Calculated properties

1. FeB-type MnB [Pnma, orthorhombic]: DFT-PBE net moment 0.89 μB/atom; vs experiment: saturation moment per atom = 0.96 μB
2. Sb2Ti2V2O11 [C2/m, monoclinic]: PBE+U net moment 0.12 μB/atom
3. LiPbTiH6 [F-43m, cubic]: AM05 net moment 0.04 μB/atom
4. GdRuSi3 [Pm-3m, cubic]: PBE+U net moment 0.47 μB/atom